Simulation summary

At the transition-state theory on rev-vdW-DF2//r²SCAN+rVV10 (no better than guessing on published processes) level, the initial uptake of WCl5 with no inhibitor on bare W(110) versus methylated amorphous SiO₂ (a model of SiOCH), with 2.8 Si-CH₃ and 1.4 OH per nm² (precursor at 10 Pa) (remark: this method missed its lab check on sticking probabilities; first steps on ideal surfaces, not a film's selectivity; one patch of a glass that a learned potential made; the slab may have a lower form; this approach missed its lab check on selectivity; uptake on W(110) may be too high) shows a log10(R_W(110)/R_SiOCH) for uptake at 250 °C of 3.3, a log10(R_W(110)/R_SiOCH) for uptake at 400 °C of 3.7 and a log10(R_W(110)/R_SiOCH) for uptake at 550 °C of 3.9.